DFT results

Ga$_{2}$AuNi$_{3}$ in No. 123 | r²SCAN | occupation n_4p per Ga atom: 2.5 | centroid of the occupied Ga 4p PDOS (E$_{F}$ = 0): -4.66 eV
CsLaMnTe3 in Cmcm | r2SCAN+rVV10 | mean Cs Bader volume: 40.2 Å^3 | mean La Bader volume: 23.3 Å^3 | mean Mn Bader volume: 16.8 Å^3 | mean Te Bader volume: 50.9 Å^3